Calculations on FeZn13 (space group C2/m) ((001) biaxial strain, ε∥ = +2%, ε⊥ = 0) with DFT (PBE) yield a mean distance to the nearest neighbour of 2.601 Å, a shortest distance from Zn to its first shell of neighbours of 2.556 Å and a longest distance from Zn to its first shell of neighbours of 3.231 Å.

With DFT (PBEsol), we obtain for Ti4Ru5Ni (space group P4/mmm) ((110) biaxial strain, ε∥ = -1.5%, ε⊥ = 0) a mean distance to the nearest neighbour of 2.556 Å, a shortest distance from Ru to its first shell of neighbours of 2.508 Å and a longest distance from Ru to its first shell of neighbours of 3.030 Å.

With DFT-LDA, we obtain for ordered Si0.5Ge0.25Sn0.25 (space group Cm) (-3.6% [100] uniaxial strain, lateral dimensions fixed) a mean distance to the nearest neighbour of 2.390 Å, a shortest distance from Ge to its first shell of neighbours of 2.398 Å and a longest distance from Ge to its first shell of neighbours of 2.579 Å.

Calculations on ordered Ge0.5Si0.5O2 (space group I-4) ((001) biaxial strain, ε∥ = -3%, ε⊥ = 0) with DFT (PBEsol) yield a mean distance to the nearest neighbour of 1.660 Å, a shortest distance from Si to its first shell of neighbours of 1.640 Å and a longest distance from Si to its first shell of neighbours of 1.640 Å.

Calculations on SnSi5 (space group P3m1) ((0001) biaxial strain, ε∥ = +2.4%, ε⊥ = 0) with r2SCAN meta-GGA yield a mean distance to the nearest neighbour of 2.412 Å, a shortest distance from Si to its first shell of neighbours of 2.358 Å and a longest distance from Si to its first shell of neighbours of 2.621 Å.

Calculations on a sheet of HfMoS4 (on the lattice of WMoS4) with DFT (PBE) yield a mean distance to the nearest neighbour of 2.427 Å, a height between the outermost atoms of 3.336 Å and a mean distance from the Hf site to its 6 nearest neighbours of 2.495 Å.

With DFT (PBE), we obtain for LaYAl2O6 (space group P-3m1) (in the unit cell of LaYSc2O6) a mean distance to the nearest neighbour of 2.057 Å and a mean distance from the Al site to its 5 nearest neighbours of 2.040 Å.

Calculations on Fe3CoPdAu (space group Amm2) (in the unit cell of Fe3CoPdNi) with DFT (PBEsol) yield a mean distance to the nearest neighbour of 2.467 Å and a mean distance from the Au site to its 12 nearest neighbours of 2.566 Å.